With DFT-r2SCAN, we obtain for ZnSnF6 in R-3, rhombohedral an electronic permittivity of 2.25, an ionic permittivity of 3.69, a refractive index of 1.50, a birefringence of 0.012, a reflectance below the gap of 0.040 and an electronic polarisability of 7.48 Å³ per formula unit.
Calculations on C5H9N2O8Y in C2221 with DFT-HSE06 yield an electronic permittivity of 2.41, a refractive index of 1.55, a birefringence of 0.068, a reflectance below the gap of 0.047 and an electronic polarisability of 19.5 Å³ per formula unit.
Calculations on Ca(NH3)(H5BN)2 in P21/c, monoclinic with DFT-HSE06 yield an electronic permittivity of 2.56, a refractive index of 1.60, a birefringence of 0.017, a reflectance below the gap of 0.053 and an electronic polarisability of 12.7 Å³ per formula unit.
With DFT-HSE06, we obtain for CsAlCl4 in Pnma, orthorhombic an electronic permittivity of 2.44, a refractive index of 1.56, a birefringence of 0.007, a reflectance below the gap of 0.048 and an electronic polarisability of 14.4 Å³ per formula unit.